monocalcium ferrite (R$\bar{3}$, No. 148) by r2SCAN+U → calculated least direct gap 3.52 eV; vs experiment: CaFe2O4 (orthorhombic, Pnma): band gap 1.9 eV
(111)-oriented cubic perovskite YRh$_3$B surface by DFT (r2SCAN) → surface energy 2.21 J/m2